{"compound": "CaSn2F6", "space_group": "P-1", "system": "electrons", "method": "r²SCAN + SOC", "maximum power factor divided by relaxation time at room temperature with a Seebeck coefficient magnitude of at least 100 μV/K [×10¹⁰ W/(m K² s)]": 7.2}
{"compound": "wurtzite BeTe", "space_group": "P6₃mc, No. 186", "method": "r²SCAN", "remark": "signs depend on the cell's orientation", "piezoelectric charge constant (d15) [pC/N]": 2.8, "piezoelectric charge constant (d31) [pC/N]": 1.3, "piezoelectric charge constant (d33) [pC/N]": -3.0}
{"compound": "Zr3Cu", "space_group": "P4/mmm", "method": "r²SCAN", "nearest-neighbour bond length d(Zr–Cu) [angstrom]": 2.85, "shortest Zr–Zr distance [angstrom]": 3.18}
{"compound": "W₃Te₂Se₄", "space_group": "P6̄m2, No. 187", "method": "r²SCAN", "remark": "signs depend on the cell's orientation", "second-order non-linear optical coefficient d22 [pm/V]": 17.8}
{"compound": "KInBr₃", "space_group": "P3̄, No. 147", "system": "n-type carriers", "method": "HSE06 + SOC", "maximum power factor per unit relaxation time (PF/τ) at room temperature [×10¹⁰ W/(m K² s)]": 3.7, "maximum power factor per unit relaxation time (PF/τ) at 600 K [×10¹⁰ W/(m K² s)]": 8.3, "maximum power factor per unit relaxation time (PF/τ) at 900 K [×10¹⁰ W/(m K² s)]": 10}
{"compound": "SrVSi₂O₆", "space_group": "C2/c, No. 15", "method": "r²SCAN+U", "square root of the a-axis mean-square displacement of Sr at 298 K [angstrom]": 0.100, "u_rms(Sr) along b at 298 K [angstrom]": 0.071, "u_rms,∥c(Sr, 298 K) [angstrom]": 0.083, "square root of the a-axis mean-square displacement of V at 298 K [angstrom]": 0.065, "u_rms(V) along b at 298 K [angstrom]": 0.064, "u_rms,∥c(V, 298 K) [angstrom]": 0.067}
{"compound": "Ba₃Bi₂TeO₉", "space_group": "P3̄c1, No. 165", "method": "r²SCAN", "wavenumber of the most intense infrared band [cm⁻¹]": 422, "intensity of the strongest infrared line [km/mol]": 3781, "sum of IR intensities [km/mol]": 16434, "highest polar longitudinal optical phonon frequency [cm⁻¹]": 667}
{"compound": "LaCuO₂", "space_group": "P6₃/mmc, No. 194", "method": "r²SCAN", "La root mean square displacement (1D RMSD) at 298 K [angstrom]": 0.092, "Cu root mean square displacement (1D RMSD) at 298 K [angstrom]": 0.114, "O root mean square displacement (1D RMSD) at 298 K [angstrom]": 0.099}